First-principles data

## Li1 Pd1 Pt4 Sb1 in P4/mmm
HSE06 results
computed energy band gap: 0.00 eV

## Zn2SnO4 (dizinc stannate) in C2/m
r2SCAN results
computed energy band gap: 1.83 eV

## Mo1 Te4 W1 in Amm2
DD-RSH-CAM results
computed energy band gap: 1.34 eV

## Br2 H1 K1 in I4/mcm, +1.5% shear strain between [001] and [100]
GW (G0W0 from r2SCAN) results
computed energy band gap: 6.95 eV

## PbO (plumbous oxide) in P63mc
HSE06 results
computed energy band gap: 2.09 eV
measured: PbO (α-PbO litharge, tetragonal, P4/nmm): band gap = 1.92 eV

## Co7 Ti3 in C2/m, at 10 GPa
HSEsol results
computed energy band gap: 0.00 eV

## In1 Pd1 Pr1 Pt1 in P63mc
PBEsol+SOC results
computed energy band gap: 0.00 eV

## Co1 Ge1 Hf1 Li1 in F-43m
DD-r2SCANH results
computed energy band gap: 1.67 eV

## GeSbSe in C2/m
HSE06+D3(BJ) results
computed energy band gap: 0.57 eV

## Sr2FeMoO6 (strontium iron molybdenum oxide) in P4/mmm
vdW-DF results
computed energy band gap: 0.00 eV
measured: Sr2FeMoO6 (double perovskite, P4/mmm): band gap = 0 eV (metallic, no gap)

## Ge6 Mo1 Ti2 in C222
PBEsol results
computed energy band gap: 0.00 eV

## LiPtNiGa in F-43m
HSE06 results
computed energy band gap: 0.00 eV